Calculated properties

β-ZrF4(100), top Zr atom (originally bonded to 6 F) carrying 2 CH3 (the surface has 2 F fewer), 1.54 nm² cell by r2SCAN+rVV10 → Zr Bader charge 2.59 e, total Bader charge of the ligands -0.97 e, Δz of the Zr atom (positive outward) 0.15 Å, d_min(Zr–surface) 2.15 Å, number of bonds still linking the Zr atom to the surface 5
β-ZrF4(100) with one extra ZrF4 unit, added Zr atom (originally bonded to 6 F) carrying 2 NMe2 (the surface has 2 F fewer), 1.54 nm² slab cell by r2SCAN+rVV10 (remark: a state may be metastable) → Zr Bader charge 2.54 e, total Bader charge of the ligands -0.86 e, Δz of the Zr atom (positive outward) 0.07 Å, d_min(Zr–surface) 2.18 Å, number of bonds still linking the Zr atom to the surface 4
bare (-111) surface of monoclinic ZrO2, top Zr atom (originally bonded to 6 O) carrying 1 HCOO (the surface has 1 H on its O atoms), 1.33 nm² slab cell by r2SCAN+rVV10 → Zr Bader charge 2.72 e, total Bader charge of the ligands -0.75 e, Δz of the Zr atom (positive outward) 0.05 Å, d_min(Zr–surface) 2.09 Å, number of bonds still linking the Zr atom to the surface 6